At the ωB97M-V/SMD//B3LYP-D4 level, the first activated complex formed as HF splits the silicon–germanium bond of SiH(SiH3)2-GeH3 (a cluster mimicking SiGe) in aqueous solution (3 further explicit waters, etchant at 1 mol/L, associative path; at this point: Si-F forms and 2 H transfers) shows a WBI(Si–Ge_leaving) of 0.74, a central Si atomic charge (IAO) of 0.39 e, an IAO atomic charge on the departing Ge atom of -0.01 e and a Wiberg bond index (WBI) for the incipient Si–F bond of 0.27. At the ωB97M-V/SMD//B3LYP-D4 level, the second transition state in the aqueous oxidation of the Si-Ge bond of Si(GeH3)(OH)2-GeH3 (a cluster model of SiGe) by H2O2 with H3O⁺ (3 further explicit waters, etchant at 1 mol/L, its parts already together, multistep oxidation; at this point: Ge-O forms, Si-Ge breaks, O-O breaks and H transfer) shows a WBI(Si–Ge_leaving) of 0.68, a central Si atomic charge (IAO) of 1.24 e and an IAO atomic charge on the departing Ge atom of 0.12 e. At the ωB97M-V/SMD//B3LYP-D4 level, the first transition state in the aqueous oxidation of the Si-Ge bond of SiH2(GeH3)-GeH3 (a cluster model of SiGe) by ClO⁻ (3 further explicit waters, etchant at 1 mol/L, multistep oxidation; at this point: Si-O forms) shows a WBI(Si–Ge_leaving) of 0.96, a central Si atomic charge (IAO) of 0.41 e, an IAO atomic charge on the departing Ge atom of 0.20 e and a Wiberg bond index (WBI) for the incipient Si–O bond of 0.17.